Calculated properties

## dissociation of adsorbed SiCl4 into adsorbed SiCl3 and Cl on the Ta-covered, Si-terminated TaSi2(10-12) surface (17.7 Ta nm⁻²), surface cell area 1.53 nm²
optB88-vdW//rev-vdW-DF2 results
remark: the same calculation in rev-vdW-DF2 missed its lab check on clean surfaces' barriers; the layer has a lower arrangement that the search missed; the surface itself rearranges; the path may rise further; only an estimate, as no saddle converged; further bonds break past the saddle
Ea,app (from the gas-phase reactant): -0.83 eV

## splitting of Co(CO)3(NO)* into Co(CO)2(NO)* + CO* on the mixed cobalt/silicon-terminated CoSi2(110) surface
optB88-vdW//rev-vdW-DF2 results
remark: the same calculation in rev-vdW-DF2 missed its lab check; the barrier may be far too high, as the path may not begin at the reactant's lowest pose; it probably has a faster way to split; the saddle is mainly another motion than the bond's breaking
Ea,app (from the gas-phase reactant): -1.83 eV

## reaction Ru(CH2CHCHCH2)(PhEt)* → Ru(CH2CHCHCH2)* + PhEt* on Ru(0001) precovered with 7.5 NH per nm², 1.59 nm² cell, PhEt: ethylbenzene
rev-vdW-DF2 results
remark: this method missed its lab check on clean surfaces' barriers; the layer has a lower arrangement that the search missed; the saddle has no imaginary mode on a rigid slab; the top lies below the separated reactants or products
Ea,app (from the gas-phase reactant): -1.62 eV
transition-state destabilisation relative to the clean surface, both energies referenced to the gas (positive = less stable): 1.65 eV

## Si2Cl6* → SiCl2SiCl3* + Cl* on the Si-terminated C54 TiSi2(111) surface with 8.8 Cl/nm² preadsorbed, surface cell area 1.36 nm²
RPBE//rev-vdW-DF2 results
remark: the layer has a lower arrangement that the search missed; the surface itself rearranges; counts from the reactant's rearranged layer; the search may have missed a lower arrangement of the layer; may include a further rebuilding of the surface
Ea,app (from the gas-phase reactant): 3.45 eV

## formation of CH3CHOH* and H* from CH3CH2OH* on the Rh(111) slab with EtCp preadsorbed at a surface density of 1.9 nm⁻², surface cell area 1.57 nm²
r²SCAN+rVV10//rev-vdW-DF2 results
remark: the same calculation in rev-vdW-DF2 missed its lab check on clean surfaces' barriers; any barrier to entering the layer is left out; the slab's lower magnetic state isn't used
Ea,app (from the gas-phase reactant): 0.02 eV

## splitting of chemisorbed MoOCl3 into adsorbed MoCl3 and an oxygen adatom on Si-terminated Mo5Si3(110)
rev-vdW-DF2 results
remark: this method missed its lab check; the barrier may be far too high, as the path may not begin at the reactant's lowest pose
Ea,app (from the gas-phase reactant): -2.73 eV

## reaction Ir(cod)(Cp)* → Ir(cyclo[CCH2CH2CHCHCH2CH2CH])(Cp)* + H* on Ir(211) precovered with 1.6 (Cp) per nm², 1.82 nm² cell, cod: 1,5-cyclooctadiene
optB88-vdW//rev-vdW-DF2 results
remark: the same calculation in rev-vdW-DF2 missed its lab check on clean surfaces' barriers; the barrier may be far too high, as the path may not begin at the reactant's lowest pose; any barrier to entering the layer is left out
Ea,app (from the gas-phase reactant): -2.20 eV

## dissociation of adsorbed RhF6 into adsorbed RhF5 and F on Al/Rh-terminated RhAl(110) at a preadsorbed Rh coverage of 15.8 nm⁻², surface cell area 1.01 nm²
rev-vdW-DF2 results
remark: this method missed its lab check on clean surfaces' barriers; the surface itself rearranges
Ea,app (from the gas-phase reactant): -3.92 eV

## cleavage of SiH4* into SiH3* and H* on the (100) face of Co/Si-terminated CoSi predosed with 2.6 acac per square nanometre, 1.56 nm² cell, acac: acetylacetonate
r²SCAN+rVV10//rev-vdW-DF2 results
remark: the same calculation in rev-vdW-DF2 missed its lab check on clean surfaces' barriers; the barrier may be too high, as the path starts above the reactants' lowest state; any barrier to entering the layer is left out; the slab's lower magnetic state isn't used
Ea,app (from the gas-phase reactant): -0.46 eV

## the reaction Mo(CH2CHCH2)4* → Mo(CH2CHCH2)3(CH2CHCH)* + H* on Mo(110) precovered with 11.4 H per nm², 1.75 nm² cell
r²SCAN+rVV10//rev-vdW-DF2 results
remark: the same calculation in rev-vdW-DF2 missed its lab check on clean surfaces' barriers; any barrier to entering the layer is left out
Ea,app (from the gas-phase reactant): -1.67 eV

## the reaction Ni(CH2CHCH2)(Cp)* → Ni(CH2CHCH)(Cp)* + H* on Al/Ni-terminated NiAl(110) precovered with 10.7 H per nm², 0.94 nm² cell
RPBE//rev-vdW-DF2 results
remark: the barrier may be too high, as the path starts above the reactants' lowest state
Ea,app (from the gas-phase reactant): 2.15 eV
transition-state destabilisation relative to the clean surface, both energies referenced to the gas (positive = less stable): 0.58 eV

## the reaction MoH2Cp2* → MoH2(cyclo[CCHCHCHCH])(Cp)* + H* on Si-terminated tetragonal MoSi2(112) precovered with 4.8 I per nm², 1.65 nm² cell
rev-vdW-DF2 results
remark: this method missed its lab check on clean surfaces' barriers; the surface itself rearranges; the layer rearranges into a higher form than its reference, and a lower one may exist; any barrier to entering the layer is left out
Ea,app (from the gas-phase reactant): 0.04 eV